Task: estimate the LAK on r2SCAN geometries result for a Zn atom (bonded to 3 O and 1 H; to 4 O without the defect; 1.77 Å from the defect) at an O vacancy holding one H (charge +1; as H on metal; the missing O was bonded to 2 Ga and 1 Zn; nearest metals Ga at 1.8 Å, Zn at 2.0 Å, Ga at 2.8 Å, In at 2.9 Å and In at 3.4 Å) in amorphous InGaZnO4 (remark: such values missed their lab check; a learned potential made the glass; includes a lasting rearrangement of the glass).
Answer: QCC C_Q for Zn-67 -29.6 MHz